Simulation summary

compound & symmetry & case & functional & shortest distance between the two P atoms [Å] \\
\hline
Sn6Hf2PS15 & Cm, monoclinic & long dopant–dopant distance & r2SCAN & 6.208 \\
Al8As2PN5 & P1 & close pair & PBE & 3.569 \\